With r2SCAN-D4//ωB97X-D3(BJ), we obtain for the S(O)H₂ + O⁻ channel of DEA to gaseous SO₂H₂ (remark: not checked against measurements) a thermochemical onset at 0 K of 3.00 eV.

Calculations on the electron-induced heterolytic cleavage TiH₂ → TiH⁺ + H⁻ in the gas phase with PBE0-D3(BJ)//ωB97X-D3(BJ) (remark: not checked against measurements) yield a thermochemical onset at 0 K of 8.66 eV.